Simulation summary

optPBE-vdW gives Pd5CuP in P4/mmm a calculated band-gap energy of 0.00 eV.
N12 predicts that Ti5Ge3C in P63/mcm has a calculated band-gap energy of 0.00 eV.
PBEsol gives monoclinic gadolinium niobate ([010] axis strained uniaxially by +1%) an atomic volume of 12.5 Å³/atom.
HSE06 predicts that Au6In5Bi in R32 has a density of states N(E) averaged over approximately EF ± 0.4 eV of 0.315 states/eV per atom.
vdW-DF-cx gives Al1 Ga1 Ni3 Zn2 in #12 ((010) plane strained biaxially by -2.4%, remaining dimensions unchanged) a density of states N(E) averaged over approximately EF ± 0.2 eV of 0.475 states/eV per atom.
PBEsol gives Co1 Cr2 Se4 in #12 (-1.5% isotropic strain within the (001) plane) a net magnetic moment μ of 0.83 μ_B/atom.
HISS predicts that Al2 Hf1 Mn1 O6 in #146 (remark: not the ground state) has a net magnetic moment μ of 0.50 μ_B/atom.
PBEsol predicts that scheelite calcium tungsten oxide has a calculated band-gap energy of 4.00 eV.
r²SCAN gives L10 NiFe in #123 ([110] axis strained uniaxially by +0.75%) a net magnetic moment μ of 1.76 μ_B/atom. Experiment gives unstrained Fe0.5Ni0.5 (alloy, Fm-3m) a saturation moment per atom of 1.56 μB (single crystal, 300 K, disordered, volume magnetization).
PBEsol+DMFT gives Al1 Co1 Pt1 Ti1 in #216 ([001] axis strained uniaxially by -1.2%) a calculated band-gap energy of 0.00 eV.
PBEsol gives gallium sesquisulfide in #109 ([001] axis strained uniaxially by +2%) an average electron effective mass of 0.26 m_0.
PET-OMat-S+D3(BJ) (machine-learned potential) predicts that Ag3CuTl4Te8 in P-4 has a compression modulus of 39 GPa.
optB88-vdW predicts that ordered Hf₀.₈Zr₀.₂Co in #123 has a maximum atom-resolved spin moment of 0.766 μ_B.
LDA+SOC gives iridium dioxide in #205 a density of states N(E) averaged over approximately EF ± 0.4 eV of 0.590 states/eV per atom.
LDA predicts that Br3 H1 Sn1 in #173 has an average electron effective mass of 1.02 m_0.
LDA gives Au1 Ca2 Cl1 O2 in #166 (-2% isotropic strain within the (0001) plane) an atomic volume of 17.2 Å³/atom.